Calculated properties

bronze-phase titania / r2SCAN for the defects, against the other code's G0W0 band edges / p-type doping limit above the G0W0 VBM: 1.90 eV / n-type dopability limit EC − EF (EC from one-shot GW): -0.54 eV
Ba2TiO4 (space group Fmm2) / r2SCAN for the defects, against the other code's G0W0 band edges / p-type doping limit above the G0W0 VBM: 1.11 eV / n-type dopability limit EC − EF (EC from one-shot GW): -0.89 eV
ordered Mg0.25Cd0.75Te (space group P-43m, #215) / r2SCAN+rVV10 for the defects, against the other code's G0W0 band edges / p-type doping limit above the G0W0 VBM: 0.63 eV / n-type dopability limit EC − EF (EC from one-shot GW): -0.36 eV
InGa2O3N (space group R3m, #160) / r2SCAN for the defects, against the other code's G0W0 band edges / p-type doping limit above the G0W0 VBM: 3.02 eV / n-type dopability limit EC − EF (EC from one-shot GW): -0.98 eV
ordered Mg0.75Zn0.25O (space group Pm-3m, #221) / r2SCAN for the defects, against the other code's G0W0 band edges / p-type doping limit above the G0W0 VBM: 0.32 eV / n-type dopability limit EC − EF (EC from one-shot GW): 1.15 eV
Sr2(AsO4)Cl (space group Pbcm) / r2SCAN for the defects, against the other code's G0W0 band edges / p-type doping limit above the G0W0 VBM: 2.13 eV / n-type dopability limit EC − EF (EC from one-shot GW): 1.00 eV
ordered BaHf0.5Ti0.5O3 (space group Fm-3m, #225) / r2SCAN for the defects, against the other code's G0W0 band edges / p-type doping limit above the G0W0 VBM: 0.96 eV / n-type dopability limit EC − EF (EC from one-shot GW): -0.30 eV
Li3Mg2NbO6 (space group Fddd, #70) / r2SCAN for the defects, against the other code's G0W0 band edges / p-type doping limit above the G0W0 VBM: 2.67 eV / n-type dopability limit EC − EF (EC from one-shot GW): 1.68 eV